Calculated properties

We ran DFT-PBEsol on the (100) surface of CaLa2ThN4 in I4/mmm (5.1 Å film) and found that its surface energy γ is 0.6 J/m2.
We ran DFT-HSE06 on the (100) surface of In2GaAs2Sb in I-4m2 (4.3 Å film) (remark: doubtful: it includes the strain energy of another functional's geometry) and found that its surface energy γ is 0.4 J/m2.
When the (10-11) surface plane of rhombohedral Al2Nb2Ti3 in R-3m, No. 166 (7.6 Å film) is calculated with r²SCAN+rVV10 (remark: doubtful: it includes the strain energy of another functional's geometry), the surface energy γ is 2.5 J/m2.
When the (010) surface plane of orthorhombic K2BC3N3 in Fdd2, No. 43 (13.3 Å film) is calculated with DFT-r2SCAN, the surface energy γ is 0.2 J/m2.
We ran DFT (LDA) on the (11-20) surface plane of hexagonal HfBe2 in P6/mmm, No. 191 (9.4 Å film) (remark: doubtful: it includes the strain energy of another functional's geometry) and found that its surface energy γ is 2.8 J/m2.
When the (100) surface plane of tetragonal Ru2NpSi2 in I4/mmm, No. 139 (6.2 Å film) is calculated with DFT-r2SCAN (remark: doubtful: it includes the strain energy of another functional's geometry), the surface energy γ is 2.3 J/m2.
We ran optPBE-vdW on the (100) surface plane of orthorhombic Pb3S2Se in Immm, No. 71 (10.5 Å film) (remark: doubtful: it includes the strain energy of another functional's geometry) and found that its surface energy γ is 0.6 J/m2.
We ran PET-OMat-S (machine-learned potential) on the (101) surface of BaFe2Si2 in I4/mmm (3.8 Å film) and found that its surface energy γ is 1.2 J/m2.
We ran HSEsol on the (110) surface of CrMnAl2 in P4mm (6.1 Å film) (remark: doubtful: it includes the strain energy of another functional's geometry) and found that its surface energy γ is 2.1 J/m2.
We ran DFT (LDA) on the (10-10) surface plane of hexagonal AlNi3U2 in P6_3/mmc, No. 194 (4.5 Å film) (remark: doubtful: it includes the strain energy of another functional's geometry) and found that its surface energy γ is 2.3 J/m2.
When the (001) surface of Mg3Pd3Ga2 in Cmcm (6.5 Å film) is calculated with HSE03 (remark: doubtful: it includes the strain energy of another functional's geometry), the surface energy γ is 0.9 J/m2.
When the (100) surface plane of orthorhombic In3Sr2 in Fdd2, No. 43 (11.3 Å film) is calculated with DFT-HSE06 (remark: doubtful: it includes the strain energy of another functional's geometry), the surface energy γ is 0.7 J/m2.
When the (11-20) surface plane of trigonal Al6CuPt3 in P3m1, No. 156 (8.4 Å film) is calculated with DFT-PBEsol, the surface energy γ is 1.5 J/m2.
We ran r²SCAN+SOC on the (100) surface plane of orthorhombic Ga3In2AsSb4 in Imm2, No. 44 (6.6 Å film) (remark: doubtful: it includes the strain energy of another functional's geometry) and found that its surface energy γ is 0.5 J/m2.
When the (100) surface plane of tetragonal CuIr2Ta in I4/mmm, No. 139 (5.9 Å film) is calculated with PET-MAD-S 1.6 (machine-learned potential), the surface energy γ is 2.9 J/m2.
When the (11-20) surface of BaPtZn in P-6m2 (13.2 Å film) is calculated with DFT-PBEsol, the surface energy γ is 0.8 J/m2.
We ran DFT-r2SCAN on the (100) surface plane of tetragonal Ga5Mn2Ti in I4/mmm, No. 139 (5.7 Å film) (remark: doubtful) and found that its surface energy γ is 1.3 J/m2.
When the (100) surface plane of tetragonal Fe2Y3B2N3 in I4/mmm, No. 139 (3.4 Å film) is calculated with PET-OMat-S (machine-learned potential), the surface energy γ is 1.8 J/m2.
We ran DFT-r2SCAN on the (11-20) surface plane of rhombohedral ordered In0.5Ga0.5O in R-3m, No. 166 (4.5 Å film) and found that its surface energy γ is 1.4 J/m2.
When the (001) surface of ε-Cu3Sn in Pmmn (14.3 Å film) is calculated with vdW-DF2 (remark: doubtful: it includes the strain energy of another functional's geometry), the surface energy γ is 0.2 J/m2.
When the (101) surface plane of tetragonal W4Ti in I4/m, No. 87 (8.6 Å film) is calculated with MACE-MPA-0 (machine-learned potential), the surface energy γ is 3.5 J/m2.
We ran r²SCAN+rVV10 on the (11-20) surface of Sr2NH in R-3m (13.2 Å film) and found that its surface energy γ is 1.1 J/m2.
When the (001) surface plane of tetragonal Au8Rh in I4/mmm, No. 139 (4.1 Å film) is calculated with DFT-r2SCAN, the surface energy γ is 1.2 J/m2.
When the (11-20) surface plane of rhombohedral VTi3CN3 in R3m, No. 160 (7.4 Å film) is calculated with PET-OMAD-S (machine-learned potential), the surface energy γ is 3.0 J/m2.
When the (001) surface plane of orthorhombic CdBaS2 in Pnma, No. 62 (6.9 Å film) is calculated with DFT-PBEsol, the surface energy γ is 0.5 J/m2.
We ran DFT-PBEsol on the (100) surface plane of tetragonal CuMoTi6 in I4/mmm, No. 139 (4.3 Å film) and found that its surface energy γ is 1.9 J/m2.
We ran DFT-PBEsol on the (100) surface plane of monoclinic SnRbCl3 in P2_1/m, No. 11 (5.5 Å film) and found that its surface energy γ is 0.1 J/m2.
When the (0001) surface plane of rhombohedral RhIr2Sc4 in R-3m, No. 166 (21.9 Å film) is calculated with r²SCAN+D3(BJ)-ATM+SOC, the surface energy γ is 1.3 J/m2.
We ran DFT-r2SCAN on the (100) surface plane of monoclinic Bi2Rh2Sr in P2_1/m, No. 11 (9.6 Å film) and found that its surface energy γ is 0.7 J/m2.
When the (110) surface plane of tetragonal RhRuHf2 in P4/mmm, No. 123 (9.1 Å film) is calculated with DFT-r2SCAN, the surface energy γ is 1.9 J/m2.
When the (110) surface plane of tetragonal NiRu4Y5 in P4/mmm, No. 123 (9.5 Å film) is calculated with DFT-r2SCAN, the surface energy γ is 1.7 J/m2.
We ran DFT-PBEsol on the (110) surface plane of tetragonal Zn5Ni4Ir in P4/mmm, No. 123 (6.2 Å film) and found that its surface energy γ is 1.8 J/m2.